Calculated properties

Ag5Al4 (I4/mmm, no. 139) by PET-OMat-S (machine-learned potential) → heat of formation -0.1 eV per atom
VWAsP (Pmn21) by SevenNet-0 (machine-learned potential) → heat of formation -0.5 eV per atom